formula, system, theory, remark, result
initially clean Cu(111) after adsorption of 18.2 Br atoms per nm², "removal of one surface atom as Cu(g), 0.66 nm² surface cell", RPBE//r²SCAN+rVV10, "not checked against measurements; a rebuilt layer, which a real surface needn't reach; an upper bound", "energy required for removal at the least strongly held site found, any ligands being taken from the surface 3.06 eV"
SiO₂ layer on a Si(111) substrate, at interface 2, HSE06, one small model of the interface; this method missed its lab check, "VBO (VBM of Si minus VBM of amorphous SiO₂) 3.65 eV; CB offset for electrons in silicon at the barrier of amorphous SiO₂, EC(a-SiO₂) − EC(Si) 2.70 eV"
δ-ZnCl2(100), "reaction Zn(HCOO)* + Cl* + HCOOH(g) → Zn(HCOO)2* + HCl(g) at a top Zn atom (originally bonded to 4 Cl), 1.82 nm² cell", HSE06-D3(BJ)//r²SCAN+rVV10, not checked against measurements, reaction energy ΔE for taking up the ligand 0.38 eV
interstitially incorporated O₂ molecule in amorphous indium-zinc oxide (In:Zn molar ratio of 2:1), "at a site beside a void where it rests at charge 0 as a triplet O2 molecule, with O bonded to Zn at 2.18 Å, In at 2.62 Å, and O bonded to In at 2.59 Å", DD-PBE0, "a learned potential made the glass; not checked against measurements, and a related check on crystals missed; one site in one model; includes a lasting rearrangement of the glass", U_eff 0.96 eV
"indium zinc oxide (amorphous, 1 In per 2 Zn)", "O atom (bonded to 2 In and 2 Zn; 3.21 Å from the defect) at an O vacancy (charge 0; the missing O was bonded to 4 In; nearest metals In at 1.7 Å, In at 1.8 Å, In at 2.5 Å, Zn at 2.9 Å and In at 2.9 Å)", HSE06 on r²SCAN geometries, such values missed their lab check; a learned potential made the glass; includes a lasting rearrangement of the glass, ¹⁷O C_Q 2.53 MHz
Ni at the coincidence-site interface joining Mo(001) to TiN(001), "one solute atom per 0.79 nm², with TiN strained -0.7% and -0.7% to fit a 8:9 surface-cell match at 45° rotation", RPBE, "the same calculation in r2SCAN missed its lab check; an idealized interface, with no sites tried inside the TiN", "solute-induced change in the work of separation per solute atom in the Rice-Wang model, solute on the TiN side after fracture (negative = embrittling) 3.64 eV"
heavily doped Ge (Fd-3m) with Ga substituting for 0.463% of the host atoms (2.0×10²⁰ cm⁻³), "ordered neutral dopants, r2SCAN lattice parameters of the pristine host, site symmetry -43m", r2SCAN, not checked against measurements, mean NN distance dNN of Ga 2.429 Å; displacement of the Ga atom from its ideal lattice site 0.00 Å; avg. NN bond length of the replaced host atom (undoped) 2.458 Å
amorphous SiO₂ with 4.1 OH/nm², "tetrakis(dimethylamido)hafnium adsorbed on a full inhibitor layer of trimethoxy(phenyl)silane (bound by SiPh(OMe)3 + H* → SiC8H11O2* + CH4O; 2.1 per nm²), less one molecule per cell,, 1.45 nm² supercell", transition-state theory on ωB97M-V//r²SCAN+rVV10, not checked against measurements; one patch of a glass that a learned potential made; the reference layer relaxed to a lower form; the slab has a lower form; with estimated vibrations, activation energy of non-dissociative desorption at 250 °C (Arrhenius) 1.00 eV; log10 of the molecular desorption rate constant in s⁻¹ at 150 °C 7.1; log10 of the molecular desorption rate constant in s⁻¹ at 250 °C 9.4; log10 of the molecular desorption rate constant in s⁻¹ at 350 °C 11.0